First-principles data

## InCu2 in Cmcm
PBEsol+D3(BJ) results
volume: 14.0 Å³/atom

## L21 FeCo2Si, -3.6% uniaxial strain along [001]
DFT-r2SCAN results
volume: 10.8 Å³/atom